First-principles data

Task: estimate the CCSD(T)//ωB97X-D3(BJ) result for gaseous ScH(OMe)2 (name: hydridodimethoxoscandium) (remark: not checked against measurements).
Answer: first vertical ionization energy 9.34 eV, adiabatic ionization energy 8.69 eV, E(neutral) − E(anion) with both at the neutral equilibrium geometry 0.12 eV, adiabatic electron affinity (AEA) 0.38 eV and VDE (anion) 0.58 eV

Q: What does ωB97M-V//ωB97X-D3(BJ) give for gaseous HfMe(NMe2)2 (name: bis(dimethylamido)(methyl)hafnium) (remark: not checked against measurements)?
A: The first vertical ionization energy is 5.77 eV, the adiabatic ionization energy is 5.55 eV, the E(neutral) − E(anion) with both at the neutral equilibrium geometry is 0.10 eV, the adiabatic electron affinity (AEA) is 0.17 eV and the VDE (anion) is 0.26 eV.

Q: What does ωB97M-V//ωB97X-D3(BJ) give for gaseous SnMe3(CH2Ph) (name: (benzyl)trimethyltin) (remark: not checked against measurements)?
A: The first vertical ionization energy is 8.02 eV and the adiabatic ionization energy is 7.46 eV.

Task: estimate the B2GP-PLYP-D3(BJ)//ωB97X-D3(BJ) result for gaseous RuCpCl(CO) (name: carbonylchloro(cyclopentadienyl)ruthenium) (remark: not checked against measurements).
Answer: first vertical ionization energy 8.26 eV, adiabatic ionization energy 7.99 eV, E(neutral) − E(anion) with both at the neutral equilibrium geometry 1.40 eV, adiabatic electron affinity (AEA) 1.77 eV and VDE (anion) 2.04 eV

Q: What does B2GP-PLYP-D3(BJ)//ωB97X-D3(BJ) give for gaseous MgCp(NCO) (name: (cyclopentadienyl)(isocyanato)magnesium) (remark: not checked against measurements)?
A: The first vertical ionization energy is 9.37 eV, the adiabatic ionization energy is 8.92 eV, the adiabatic electron affinity (AEA) is 0.39 eV and the VDE (anion) is 1.26 eV.

Task: estimate the PBE0-D3(BJ)//ωB97X-D3(BJ) result for gaseous NiCl2 (name: nickel dichloride) (remark: not checked against measurements).
Answer: first vertical ionization energy 11.06 eV, E(neutral) − E(anion) with both at the neutral equilibrium geometry 2.79 eV, adiabatic electron affinity (AEA) 2.83 eV and VDE (anion) 2.97 eV

Q: What does B2GP-PLYP-D3(BJ)//ωB97X-D3(BJ) give for gaseous SnBr2 (name: tin dibromide) (remark: not checked against measurements)?
A: The first vertical ionization energy is 9.65 eV, the adiabatic ionization energy is 9.49 eV, the E(neutral) − E(anion) with both at the neutral equilibrium geometry is 1.43 eV, the adiabatic electron affinity (AEA) is 1.68 eV and the VDE (anion) is 1.78 eV.

Q: What does CCSD(T)//ωB97X-D3(BJ) give for gaseous HfCl3Br (name: bromotrichlorohafnium) (remark: not checked against measurements)?
A: The first vertical ionization energy is 11.37 eV, the adiabatic ionization energy is 10.99 eV, the E(neutral) − E(anion) with both at the neutral equilibrium geometry is 0.51 eV, the adiabatic electron affinity (AEA) is 1.18 eV and the VDE (anion) is 2.22 eV.

Q: What does B2GP-PLYP-D3(BJ)//ωB97X-D3(BJ) give for gaseous Zn(SiMe3)2 (name: bis(trimethylsilyl)zinc) (remark: not checked against measurements)?
A: The first vertical ionization energy is 7.35 eV, the adiabatic ionization energy is 6.78 eV, the adiabatic electron affinity (AEA) is 0.05 eV and the VDE (anion) is 0.64 eV.

Q: What does PBE0-D3(BJ)//ωB97X-D3(BJ) give for gaseous SiH3(OiPr) (name: isopropoxysilane) (remark: not checked against measurements)?
A: The first vertical ionization energy is 9.99 eV and the adiabatic ionization energy is 9.49 eV.

Task: estimate the B2GP-PLYP-D3(BJ)//ωB97X-D3(BJ) result for gaseous AlMe(SH) (name: methyl(sulfanyl)aluminium) (remark: not checked against measurements).
Answer: first vertical ionization energy 7.48 eV, adiabatic ionization energy 6.65 eV, E(neutral) − E(anion) with both at the neutral equilibrium geometry 0.96 eV, adiabatic electron affinity (AEA) 1.34 eV and VDE (anion) 1.64 eV

Q: What does r2SCAN-D4//ωB97X-D3(BJ) give for gaseous GeF3 (name: trifluorogermyl radical) (remark: not checked against measurements)?
A: The first vertical ionization energy is 11.45 eV, the adiabatic ionization energy is 10.20 eV, the E(neutral) − E(anion) with both at the neutral equilibrium geometry is 2.80 eV, the adiabatic electron affinity (AEA) is 3.61 eV and the VDE (anion) is 4.19 eV.

Q: What does PBE0-D3(BJ)//ωB97X-D3(BJ) give for gaseous AlF2Br (name: bromodifluoroaluminium)?
A: The first vertical ionization energy is 11.75 eV and the adiabatic ionization energy is 11.26 eV.

Task: estimate the ωB97M-V//ωB97X-D3(BJ) result for gaseous SiMe3(vinyl) (name: vinyltrimethylsilane) (remark: not checked against measurements).
Answer: first vertical ionization energy 9.71 eV and adiabatic ionization energy 9.09 eV

Task: estimate the ωB97M-V//ωB97X-D3(BJ) result for gaseous MoO2(OMe)2 (name: dimethoxodioxomolybdenum) (remark: not checked against measurements).
Answer: first vertical ionization energy 10.91 eV, adiabatic ionization energy 10.18 eV, E(neutral) − E(anion) with both at the neutral equilibrium geometry 0.15 eV, adiabatic electron affinity (AEA) 1.47 eV and VDE (anion) 2.43 eV

Q: What does ωB97M-V//ωB97X-D3(BJ) give for gaseous AlMe2(dmp) (name: (3-dimethylaminopropyl)dimethylaluminium) (remark: not checked against measurements)?
A: The first vertical ionization energy is 8.49 eV and the adiabatic ionization energy is 7.45 eV.

Task: estimate the PBE0-D3(BJ)//ωB97X-D3(BJ) result for gaseous ClF3 (name: chlorine trifluoride) (remark: not checked against measurements).
Answer: first vertical ionization energy 12.62 eV, adiabatic ionization energy 12.24 eV, E(neutral) − E(anion) with both at the neutral equilibrium geometry 1.18 eV, adiabatic electron affinity (AEA) 3.56 eV and VDE (anion) 5.37 eV

Q: What does CCSD(T)//ωB97X-D3(BJ) give for gaseous SO2Br2 (name: dibromodioxosulfur) (remark: not checked against measurements)?
A: The first vertical ionization energy is 11.31 eV, the adiabatic ionization energy is 11.00 eV, the E(neutral) − E(anion) with both at the neutral equilibrium geometry is 1.59 eV, the adiabatic electron affinity (AEA) is 3.09 eV and the VDE (anion) is 4.10 eV.

Task: estimate the ωB97M-V//ωB97X-D3(BJ) result for gaseous isoprene (name: 2-methyl-1,3-butadiene).
Answer: first vertical ionization energy 8.76 eV and adiabatic ionization energy 8.55 eV

Q: What does B2GP-PLYP-D3(BJ)//ωB97X-D3(BJ) give for gaseous Ir(PF3)3 (name: tris(trifluorophosphine)iridium) (remark: not checked against measurements)?
A: The first vertical ionization energy is 8.26 eV, the adiabatic ionization energy is 7.47 eV, the E(neutral) − E(anion) with both at the neutral equilibrium geometry is 2.44 eV, the adiabatic electron affinity (AEA) is 3.42 eV and the VDE (anion) is 4.52 eV.

Task: estimate the B2GP-PLYP-D3(BJ)//ωB97X-D3(BJ) result for gaseous AlMe2(nBu) (name: butyldimethylaluminium).
Answer: first vertical ionization energy 9.02 eV and adiabatic ionization energy 8.11 eV

Q: What does ωB97M-V//ωB97X-D3(BJ) give for gaseous Ru(C2Me2)(CO)4 (name: (2-butyne)tetracarbonylruthenium) (remark: not checked against measurements)?
A: The first vertical ionization energy is 7.98 eV, the adiabatic ionization energy is 6.99 eV, the EA_ad (anion is a loosely bound fragment complex) is 0.71 eV and the anion VDE (anion is a weakly bound complex of fragments) is 2.35 eV.

Task: estimate the PBE0-D3(BJ)//ωB97X-D3(BJ) result for gaseous CuCp(NMe3) (name: (cyclopentadienyl)(trimethylamine)copper) (remark: not checked against measurements; the double hybrid and the other functionals disagree).
Answer: first vertical ionization energy 6.59 eV

Task: estimate the r2SCAN-D4//ωB97X-D3(BJ) result for gaseous TaF3Cl (name: chlorotrifluorotantalum) (remark: not checked against measurements).
Answer: first vertical ionization energy 8.58 eV, adiabatic ionization energy 7.40 eV, E(neutral) − E(anion) with both at the neutral equilibrium geometry 0.85 eV, adiabatic electron affinity (AEA) 1.69 eV and VDE (anion) 2.39 eV

Q: What does ωB97M-V//ωB97X-D3(BJ) give for gaseous Ni(NH2)2 (name: diamidonickel) (remark: not checked against measurements; spin-contaminated)?
A: The first vertical ionization energy is 8.38 eV.

Task: estimate the PBE0-D3(BJ)//ωB97X-D3(BJ) result for gaseous Sn(NMe2)2 (name: bis(dimethylamido)tin) (remark: not checked against measurements).
Answer: first vertical ionization energy 7.20 eV, adiabatic ionization energy 6.96 eV, E(neutral) − E(anion) with both at the neutral equilibrium geometry 0.14 eV, adiabatic electron affinity (AEA) 0.50 eV and VDE (anion) 0.76 eV

Task: estimate the PBE0-D3(BJ)//ωB97X-D3(BJ) result for gaseous GeMe3(SiCl3) (name: trimethyl(trichlorosilyl)germane) (remark: not checked against measurements).
Answer: first vertical ionization energy 9.41 eV, adiabatic ionization energy 8.61 eV, adiabatic electron affinity (AEA) 0.56 eV and VDE (anion) 2.66 eV

Q: What does ωB97M-V//ωB97X-D3(BJ) give for gaseous GaCl(NMe3) (name: chloro(trimethylamine)gallium) (remark: not checked against measurements)?
A: The first vertical ionization energy is 8.35 eV and the adiabatic ionization energy is 7.72 eV.

Task: estimate the B2GP-PLYP-D3(BJ)//ωB97X-D3(BJ) result for gaseous CoBr(CO)2 (name: bromodicarbonylcobalt) (remark: not checked against measurements).
Answer: first vertical ionization energy 9.38 eV, adiabatic ionization energy 8.99 eV, E(neutral) − E(anion) with both at the neutral equilibrium geometry 0.88 eV, adiabatic electron affinity (AEA) 1.46 eV and VDE (anion) 1.64 eV

Task: estimate the r2SCAN-D4//ωB97X-D3(BJ) result for gaseous Sn(OMe) (name: methoxotin) (remark: not checked against measurements).
Answer: first vertical ionization energy 6.81 eV, adiabatic ionization energy 6.48 eV, E(neutral) − E(anion) with both at the neutral equilibrium geometry 0.91 eV, adiabatic electron affinity (AEA) 1.06 eV and VDE (anion) 1.13 eV

Q: What does PBE0-D3(BJ)//ωB97X-D3(BJ) give for gaseous In(NMe2) (name: (dimethylamido)indium) (remark: not checked against measurements)?
A: The first vertical ionization energy is 7.28 eV, the adiabatic ionization energy is 6.75 eV and the E(neutral) − E(anion) with both at the neutral equilibrium geometry is 0.15 eV.

Task: estimate the CCSD(T)//ωB97X-D3(BJ) result for gaseous SeBr(NH2) (name: amidobromoselenium) (remark: not checked against measurements).
Answer: first vertical ionization energy 8.97 eV, adiabatic ionization energy 8.66 eV, E(neutral) − E(anion) with both at the neutral equilibrium geometry 0.15 eV, EA_ad (anion is a loosely bound fragment complex) 1.86 eV and anion VDE (anion is a weakly bound complex of fragments) 4.01 eV